Calculated properties

[r2SCAN+rVV10] La2FeCoO6 (R-3), (11-20) surface, 5.4 Å film (remark: doubtful: it includes the strain energy of another functional's geometry): surface formation energy = 1.37 J/m^2
[r2SCAN+D3(BJ)-ATM] Mg5Pd4Sn (110) (P4/mmm, tetragonal), 8.8 Å thin film (remark: doubtful: it includes the strain energy of another functional's geometry): surface formation energy = 1.22 J/m^2
[HSE06] NbWMo4 (100) (Cmm2, orthorhombic), 4.7 Å thin film (remark: doubtful: it includes the strain energy of another functional's geometry): surface formation energy = 3.64 J/m^2
[r²SCAN] CaIn2Ir4Sn4 (I-42m), (001) surface, 9.6 Å film: surface formation energy = 1.53 J/m^2
[PBEsol+D3(BJ)] silver indium disulfide (AgInS2) (Pmn2_1, orthorhombic), (100) face, 10.3 Å thin film (remark: doubtful: it includes the strain energy of another functional's geometry): surface formation energy = 0.57 J/m^2
[LDA] Zr3CoSi2 (Pnma), (100) surface, 10.5 Å film (remark: doubtful: it includes the strain energy of another functional's geometry): surface formation energy = 2.02 J/m^2
[LDA] MnFe2Co3 (010) (Cmmm, orthorhombic), 8.0 Å thin film (remark: doubtful: it includes the strain energy of another functional's geometry): surface formation energy = 3.07 J/m^2
[HSE06] Ba8Ca (100) (I4/mmm, tetragonal), 12.8 Å thin film (remark: doubtful: it includes the strain energy of another functional's geometry): surface formation energy = 0.37 J/m^2
[HSE06] Cs2KIrF6 (Fm-3m), (110) surface, 12.8 Å film: surface formation energy = 0.34 J/m^2
[HSE06] CoPdNi2 (R3m), (11-20) surface, 6.4 Å film (remark: doubtful: it includes the strain energy of another functional's geometry): surface formation energy = 1.23 J/m^2
[r²SCAN] copper monoxide (CuO) (I4/m, tetragonal), (100) face, 3.4 Å thin film: surface formation energy = 0.53 J/m^2
[PBEsol] Ga2SSeTe (010) (Cm, monoclinic), 7.8 Å thin film: surface formation energy = 0.33 J/m^2
[r²SCAN] SrAg2S2 (0001) (P-3m1, trigonal), 20.7 Å thin film: surface formation energy = 0.41 J/m^2
[LDA] Ti3Sb (101) (I4/mcm, tetragonal), 7.0 Å thin film (remark: doubtful: it includes the strain energy of another functional's geometry): surface formation energy = 1.89 J/m^2
[LDA] MoPt4 (100) (I4/m, tetragonal), 15.5 Å thin film (remark: doubtful: it includes the strain energy of another functional's geometry): surface formation energy = 3.00 J/m^2
[r2SCAN+D3(BJ)-ATM] Ba2SrAg (11-20) (R3m, rhombohedral), 6.8 Å thin film: surface formation energy = 0.45 J/m^2